First-principles data

formula & symmetry & case & theory & remark & result \\
\hline
MnWB & P4/mbm & - & HSE06 & doubtful & Voigt–Reuss–Hill shear modulus 142.1 GPa; Young's modulus (Voigt–Reuss–Hill average) 340.1 GPa; elastic stiffness c11 463.2 GPa; elastic stiffness c12 116.0 GPa; elastic stiffness c13 56.77 GPa; elastic stiffness c33 330.6 GPa \\
Nb$_{2}$Sn & P6$_{3}$/mmc, no. 194 & - & MACE-MPA-0 (machine-learned potential) & - & elastic stiffness c44 25.17 GPa; Poisson's ratio (Voigt–Reuss–Hill average) 0.363; polycrystalline longitudinal sound velocity 5.143 km/s; polycrystalline transverse sound velocity 2.388 km/s; Debye temperature (elastic) 300.6 K \\
CaB2Se4 & Cccm & on the lattice of CaB2S4 & MACE-MPA-0 (machine-learned potential) & - & Voigt–Reuss–Hill shear modulus 42.66 GPa; Young's modulus (Voigt–Reuss–Hill average) 109.5 GPa; Poisson's ratio (Voigt–Reuss–Hill average) 0.283; polycrystalline longitudinal sound velocity 5.340 km/s; polycrystalline transverse sound velocity 2.939 km/s; Debye temperature (elastic) 371.2 K \\
InAl$_{3}$SbAs$_{3}$ & Pmm2, no. 25 & - & PBEsol+D3(BJ) & - & cell volume per atom 24.9 Å^3/atom \\